Simulation summary

| formula | space group | case | functional | remark | result |
|---|---|---|---|---|---|
| CsCl-type ThTe(110) on top of orthorhombic K2S3(010) | - | - | r2SCAN+rVV10 | this method failed a lab check: work of separation | work of separation per unit area 2.51 J/m2 |
| orthorhombic ScTi2N2 | Immm | - | r²SCAN | - | volume 12.3 Å3/atom |
| oP10-CrB4(001) on top of orthorhombic IrSi(011) | - | - | r2SCAN+rVV10 | - | work of separation per unit area 3.33 J/m2; shortest film–substrate distance 1.95 Å; work function difference (CrB4 minus IrSi) -0.131 eV |
| Mg2CdSe3 | Cc | - | r²SCAN | - | volume 27.1 Å3/atom |
| Im-3m W(110) on Fd-3m YPt2(110) | - | - | r2SCAN+rVV10 | - | work of separation per unit area 4.25 J/m2; shortest film–substrate distance 2.49 Å; work function difference (W minus YPt2) 0.619 eV |
| α-BiNbO4(010) on top of orthorhombic Ta3N5(001), lattice match 2 | - | - | r2SCAN+rVV10 | - | work of separation per unit area 1.48 J/m2; shortest film–substrate distance 1.97 Å; interface dipole Δ -0.924 eV |
| vertical BiOCl/PtSTe heterostructure of monolayers | - | - | r2SCAN+rVV10 with HSE06 band edges | this method failed a lab check: barrier for holes | valence-band edge of PtSTe above that of BiOCl 3.20 eV |
| hexagonal Ti5CuBi3 | P63/mcm | (0001)-oriented surface | r2SCAN+rVV10 | - | vacuum work function 3.54 eV |